ordered Hf0.5Zr1.5C (P-3m1) was studied in r2SCAN, where its ΔH_f equals -0.7 eV/atom.
LaYO2(CN2) (P21/c) was studied in HSE06, where its calculated E_g^dir equals 4.59 eV.
Sc15CmO24 (R-3) was studied in r2SCAN, where its ΔH_f equals -3.8 eV/atom.
Li2AgSc3S6 (P31m) was studied in derived from HSE06, and from the study of doping limits (r2SCAN, against HSE06's band edges), where its energy difference between the n-type and p-type doping limits equals 1.01 eV.
Ac2O2S (P-3m1) was studied in HSE06, where its calculated VBM–CBM gap equals 4.2 eV.
Within r2SCAN, NbRe2N2 (P63/mmc) is found to have an elastic shear modulus of 228 GPa and a Young's modulus of 570 GPa.
Hf7N8 (Fm-3m) was studied in r2SCAN, where its theoretical density equals 12.39 g/cc, its E_compound − E_competing phases equals 19 meV/atom, its cohesive energy (E_coh) equals 7.41 eV/atom and its DOS at the Fermi level equals 0.22 per eV per atom.
AlGeO2(AsO4) (P1) was studied in r2SCAN+rVV10, where its magnetic moment per atom equals 0.0 μB/atom.
Ti3Si2N6 (R-3m) (spin-restricted) was studied in r2SCAN, where its ΔH_f equals -1.5 eV/atom.
Within r2SCAN, MgBe8C3N2 (P-3m1) is found to have a calculated VBM–CBM gap of 2.1 eV.
BaScO2F (P4/mmm) was studied in r2SCAN, where its K_0 equals 128 GPa.
Co3NiIr2 (C2/m) was studied in r2SCAN, where its ΔH_f equals 0.0 eV/atom.
Within r2SCAN, La4AlBiTe2 (P4/mmm) is found to have a K_0 of 52 GPa.
Ba2Sr2Ni8V7MoO32 (P1) was studied in r2SCAN+U, where its K_0 equals 99 GPa.
Within r2SCAN, CaRh3Ge2 (Imma) is found to have an elastic shear modulus of 75 GPa and a Young's modulus of 193 GPa.
Mg3Ga4O9 (C2/m) was studied in a calculation of effective masses (r2SCAN on HSE06's structure, without spin-orbit coupling) (remark: or more), where its hole effective mass in the heaviest direction equals 50 m₀.